First-principles data

| Compound | Case | Theory | d(Mg–Cl) [Å] | Mg–OOH distance [Å] | Shortest Mg–O(water) distance [Å] | Maximum Mg–O(water) bond length [Å] |
|---|---|---|---|---|---|---|
| neutral complex [MgCl(OH)(H2O)4] in water | octahedral, S = 0 | B3LYP-D4/C-PCM with no outer waters | 2.516 | 1.962 | 2.136 | 2.146 |